At the DFT (PBEsol) level, a Co_{Ru} center in RuRh2Pd (P4/mmm) (1 in 8) (remark: doubtful) shows a net spin magnetic moment per cell of 1.114 μB.